According to r2SCAN+rVV10, a neutral Zn vacancy in HgZn2Se3 [Cc] (Zn-rich) has an energy of formation of 3.2 eV.
At the LDA against the same structure relaxed again level, wadsleyite (Mg2SiO4) [Imma] (compare: structure) shows a LDA energy above the lower-energy polymorph in the trial report of 22 meV per atom.
According to r²SCAN, LaCoB [P4/nmm] has a magnetic moment per atom of 0.1 μ_B/atom.
According to r²SCAN, orthorhombic Cu2 Ni4 P6 Sr3 [Immm] has a volume of 17 A^3/atom.
At the HSE06+D3 level, monoclinic Bi2 O10 Te2 W1 [C2/c] shows a magnetic moment per atom of 0.0 μ_B/atom.
According to r²SCAN, BaPtSn3 [I4mm] has a mass per unit volume of 8.42 g/cc, an energy above the convex hull of competing phases of -64 meV per atom, an E_coh per atom of 4.23 eV per atom and a DOS at the Fermi level of 0.34 per eV per atom.
At the r²SCAN level, hexagonal Ag1 As7 C8 Ta16 [P-6m2] shows a magnetic moment per atom of 0.0 μ_B/atom.
According to r²SCAN, the (10-14) surface of rhombohedral Gd1 K1 S2 [R-3m] has an ionisation energy of 5.0 eV.